Within r²SCAN+D4, an As substitutional on Sb in In3AlP3Sb (Pm, monoclinic) (1 of 4 replaced) is found to have an energy of substitution of -0.81 eV.

Within HSE06 hybrid DFT, a Cl substitutional on O (next to 2 Ir) in Y2Ir2O7 (yttrium iridate) (Fd-3m, cubic) (1 of 28 replaced) (remark: doubtful: it includes the strain energy of another functional's geometry) is found to have an energy of substitution of 2.03 eV.